| formula | space group | case | functional | remark | result |
|---|---|---|---|---|---|
| a-InGaZnO₄ cooled at a rate of 270 × 10¹² K/s | - | Ga atom (neighbours O at 1.83, 1.86 and 1.86 Å; H at 1.63 Å; nearest metal Zn at 2.90 Å; 1.63 Å from the defect) at an O vacancy holding one H (charge +1; as H on metal; the missing O was bonded to 2 In, 1 Ga and 1 Zn; nearest metals Ga at 1.8 Å, In at 2.2 Å, In at 2.3 Å, Zn at 2.4 Å and In at 3.6 Å) | r²SCAN ΔSCF | not checked against measurements; a learned potential made the glass; without the cell's charged background, about 0.2 eV higher per unit of positive charge | core-level Ga 2p binding-energy shift (relative to its element's mean in the defect-free film) 0.10 eV |
| Si₄O₅N₂ glass | - | reaction Si-N + HF → Si-F + H-N of one molecule with one Si-N bond, initial state with the molecule adjacent, one site selected for a low TS, site geometry: d(Si–N) = 1.62 Å, ∠Si–N–Si = 142°, neighbors: 3 N + 1 O (attacked Si), 2 Si (leaving N) | r²SCAN+rVV10 | a learned potential made the glass | distance from the attacked Si to the leaving N 1.64 Å; distance from the attacked Si to the molecule's F 4.05 Å; distance from the molecule's F to the transferred H 0.97 Å; distance from the leaving N to the transferred H 1.71 Å |
| AlN:Gd (8.33 cat%), layered hexagonal structure with the layers fixed flat | - | lattice-matched in plane to wurtzite (0001), biaxially strained by +2%, one SQS supercell (Al₄₄Gd₄N₄₈) | PBEsol | not checked against measurements | energy relative to the wurtzite film 249.6 meV per formula unit |
| single Mo adatom at a triangular-microfacet step edge (B step) on the (111) face of Cu | - | - | transition-state theory on r²SCAN+rVV10 | this method missed its lab check on barriers; the adatom is metastable, as it's lower once it enters or rearranges the surface | rate per path of hopping along the step's foot (25 °C) 4.6e+08 s⁻¹; rate per path of hopping along the step's foot (100 °C) 2.4e+09 s⁻¹; rate per path of hopping along the step's foot (250 °C) 1.6e+10 s⁻¹; rate per path of hopping along the step's foot (400 °C) 4.4e+10 s⁻¹ |
| clean Si(001)-2×1 | - | reaction AsH2C(CH3)3(g) → AsHC(CH3)3* + H* (dissociative adsorption) at facing atoms of two dimer rows (bare Si and bare Si), 2.36 nm² cell | r²SCAN+rVV10 | this method missed its lab check on barriers; a state with two lone dangling bonds may have a lower, spin-polarized form; no saddle was found; the barrier from the intact adsorbed state is unknown | activation barrier (from the start of the path) 0.00 eV |
| β-gallium sesquioxide | - | magnesium incorporated on the gallium sublattice, charge +1, spin 1, on the Ga site with 6 O at a mean 2.00 Å, about C1 symmetry, nucleus: O with 3 Ga at 1.90 to 2.05 Å, 4.64 Å from the atom with the most spin | r²SCAN on HSE06 geometries | - | quadrupole coupling eQVzz/h of ¹⁷O -1.87 MHz; net spin on the atom (in its Voronoi cell) 0.366 electrons |
| short-circuited VN(110)/Hf₀.₅Zr₀.₅O₂(001)/VN(110) capacitor with a ferroelectric Pca2_1 film | - | 8 cation planes thick, ordered alloy, rock-salt VN strained to fit the film, single domain, polarization counted from cubic fluorite, planes counted from the interface that the polarization points away from | r²SCAN+rVV10 | not checked against measurements; the electrode is strained by up to 6.4%; an electrode reconstructed; an interface reacted | mean cation Bader charge in cation plane 1 2.59 e; mean cation Bader charge in cation plane 2 2.66 e; mean cation Bader charge in cation plane 3 2.67 e; mean cation Bader charge in cation plane 4 2.67 e; mean cation Bader charge in cation plane 5 2.67 e; mean cation Bader charge in cation plane 6 2.67 e |
| formation of Mo(NH)(CO)₃* and H* from Mo(NH₂)(CO)₃* on the Mo/N-terminated β-Mo₂N(001) slab | - | - | harmonic transition-state theory on rev-vdW-DF2 | this method missed its lab check on barriers | log10 of the forward rate constant in s⁻¹ (200 °C) 2.8; log10 of the forward rate constant in s⁻¹ (300 °C) 4.6; log10 of the forward rate constant in s⁻¹ (400 °C) 5.9; log10 of the backward rate constant in s⁻¹ (300 °C, per site at unit coverages) 2.1 |
| first transition state for Mo–O bond cleavage in MoO₂(OH)-OMoO₂OH (MoO₃ cluster model) by NH₃ in water | - | 3 further explicit waters, etchant at 1 mol/L, a path on which the metal first binds the new group; at this point: Mo-N forms and H transfer | B3LYP-D4/C-PCM | - | Mo-O distance (bond to the leaving group) 1.850 Å; magnitude of the imaginary frequency 192 cm-1; Mo-N distance (forming bond) 3.022 Å; angle between the forming bond and the bond to the leaving group 77 degrees |
| perovskite (SrTiO₃)_4 containing 1 substitutional Ba at Sr positions | - | (110) film at -2% biaxial strain, space group Pmm2 | r²SCAN+rVV10 | not checked against measurements; for one orientation of the dopants; its symmetry isn't settled | effective coordination number of Sr 11.8; largest displacement of Sr from its ideal site 0.08 Å; mean bond length of Ti 1.937 Å; shortest bond of Ti 1.890 Å; effective coordination number of Ti 5.8; largest displacement of Ti from its ideal site 0.10 Å |
| loss of one H atom from adsorbed CHCHCH to the Rh(211) surface, leaving CHCHC* and H* | - | - | r²SCAN+rVV10//rev-vdW-DF2 | the same calculation in rev-vdW-DF2 missed its lab check; the slab's lower magnetic state isn't used | activation barrier from the adsorbed reactant 0.19 eV |
| gas-phase reaction TiCp2Cl2 + H2 → TiCp2HCl + HCl | - | - | transition-state theory on ωB97M(2)//PBE0-D3(BJ) | not checked against measurements | log10 of the rate per molecule in s⁻¹ under 100 Pa of the co-reactant (200 °C) -11.6; log10 of the rate per molecule in s⁻¹ under 100 Pa of the co-reactant (300 °C) -8.9; log10 of the rate per molecule in s⁻¹ under 100 Pa of the co-reactant (400 °C) -7.1 |
| Si at the Σ3 (112)[1-10] symmetric tilt grain boundary in fcc Al | - | one solute atom per 0.78 nm² | PBEsol | only its sign in r2SCAN was checked against measurements | Rice-Wang change in the work of separation per solute atom (negative if embrittling) (solute at its most stable site on either fracture surface) -0.04 eV |
| Ru (elemental ruthenium) | P6₃/mmc | free-standing (0001) nanofilm (thickness 1.07 nm), 5 atomic layers thick, top surface covered by an ordered hydrogen overlayer at 7.9 atoms nm⁻², T = 300 K, current ∥ [11̄00] | r2SCAN | not checked against measurements | ballistic conductance per width 22.3 G₀/nm; ballistic conductance per cross-sectional area 1.62 ×10¹⁵ S/m²; ratio to the bulk's ballistic conductance per area 1.15; ratio to the bulk's conductivity (at the same constant relaxation time) 0.846; ratio to the clean film's ballistic conductance (along the same crystal direction) 0.933 |
| hydroxylated (1̄11) surface of monoclinic ZrO₂, with 4.5 bridging OH groups per nm² | - | reaction O-H* + Hf(NMe2)4 → O-Hf(NMe2)3* + HNMe2 (Hf(NMe2)4 = tetrakis(dimethylamido)hafnium) at a full inhibitor layer of aniline (bound by aniline + OH* → C6H6N* + H2O; 2.3 per nm²), less one molecule per cell,, 1.33 nm² of surface per supercell | r²SCAN+rVV10 | other bonds change too | Bader charge of the reacting H atom at the transition state 0.55 e; Bader charge of the reacting Hf atom at the transition state 2.58 e; Bader charge of the reacting N atom at the transition state -1.25 e |
| C54 titanium disilicide | Fddd | silver incorporated on the titanium sublattice complexed with a titanium-site vacancy, most stable configuration on the diffusion path | r2SCAN | a rival form or path lies close; not checked against measurements | relaxation volume 0.8 Å³ |